| Compound | System | Theory | Ionization potential [eV] |
|---|---|---|---|
| fergusonite yttrium orthoniobate | (0 1 0) surface, 10.9 Å film | DFT (PBE) | 7.05 |